rhombohedral NbLaCa₂O₆ (space group R3, rhombohedral) was studied in r2SCAN meta-GGA, where its lowest zone-center optical phonon frequency (negative if imaginary) equals 131.9 cm^-1, its ⟨ε_∞⟩ equals 4.149, its directionally averaged long-wavelength refractive index equals 2.037 and its birefringence (n_e − n_o) equals -0.050.